Computed values

Q: What does rVV10 give for Cu2SnO4 [Fd-3m, No. 227]?
A: The net magnetic moment μ is 0.3 Bohr magnetons per atom.

Q: What does DFT-PBE give for TiVO4 [Pnc2, No. 30]?
A: The net magnetic moment μ is 0.2 Bohr magnetons per atom.

Q: What does DFT-PBEsol give for Fe3NiSi [P213, No. 198] ((001) in-plane biaxial strain of +3.6%)?
A: The net magnetic moment μ is 1.4 Bohr magnetons per atom.

Task: estimate the LAK result for Cr2O3 [R-3c] (+1% biaxial strain in the (0001) plane, other dimensions held).
Answer: net magnetic moment μ 0.0 Bohr magnetons per atom

Task: estimate the MS2 result for MoCoSi [F-43m].
Answer: net magnetic moment μ 0.3 Bohr magnetons per atom

Task: estimate the DFT-PBEsol result for Fe6CoNi5 [P4/mmm] (+2% biaxial strain in the (001) plane).
Answer: net magnetic moment μ 1.7 Bohr magnetons per atom

Q: What does DFT-PBE give for HfV2O6 [C222] (-3% biaxial strain in the (100) plane, other dimensions held)?
A: The net magnetic moment μ is 0.2 Bohr magnetons per atom.

Task: estimate the revPBE result for a sheet of Fe2SbPSe6.
Answer: net magnetic moment μ 0.2 Bohr magnetons per atom

Task: estimate the DFT-PBE result for Heusler ZnCo2Ge (using the FeCo2Ge cell parameters).
Answer: net magnetic moment μ 0.0 Bohr magnetons per atom

Q: What does DFT-PBE give for SrMnBi2 [I-4m2, No. 119] (uniaxially strained by +0.75% along [110])?
A: The net magnetic moment μ is 0.0 Bohr magnetons per atom.

Task: estimate the RPBE result for Li4CuCoO4 [P2/m, No. 10] ((001) in-plane biaxial strain of +0.5%).
Answer: net magnetic moment μ 0.0 Bohr magnetons per atom

Task: estimate the DFT (r2SCAN) result for Mn2PBr [Cm, No. 8] (uniaxially strained by -2% along [100]).
Answer: net magnetic moment μ 0.0 Bohr magnetons per atom

Task: estimate the hybrid DFT (HSE06) result for MnPbO4 [Cmmm, No. 65].
Answer: net magnetic moment μ 0.5 Bohr magnetons per atom

Q: What does DFT (LDA) give for MnFePtNi [Pmm2, No. 25] ((001) in-plane biaxial strain of -1%)?
A: The net magnetic moment μ is 0.0 Bohr magnetons per atom.

Q: What does DFT (LDA) give for ordered VS0.5Se1.5 [P3m1, No. 156] (using the W2SSe3 cell parameters)?
A: The net magnetic moment μ is 0.2 Bohr magnetons per atom.

Q: What does DFT (r2SCAN) give for Sr3CoV2O9 [P-3m1, No. 164]?
A: The net magnetic moment μ is 0.2 Bohr magnetons per atom.